DFT results

* P3 Sr1 in C2/m, No. 12, temperature: 600: Boltzmann equation in r2SCAN lattice thermal conductivity (κ_xx + κ_yy + κ_zz)/3 at 600 K (r2SCAN, BTE) 1.42 W/m-K, smallest eigenvalue of the κ_L tensor at 600 K (r2SCAN-BTE) 1.16 W/m-K, ratio of largest to smallest principal lattice thermal conductivity at 600 K from the phonon Boltzmann equation at the r²SCAN level 1.43, mean relative phonon linewidth at 600 K (BTE, r2SCAN) 3.34 %, relative coherence contribution to the lattice thermal conductivity at 600 K (BTE, r2SCAN) 15.22 %